Computed values

With r²SCAN, we obtain for Nb<sub>3</sub>TaC<sub>4</sub> (#65) an electrical resistivity of a square nanowire 8 nm wide at 300 K (r2SCAN) of 29.2 μΩ-cm.